DFT results

When the monoclinic Fe₂Co₄Ni(100) surface (C2/m, No. 12) (film thickness 9.9 Å) is calculated with PBEsol, the surface energy is 2.97 J/m².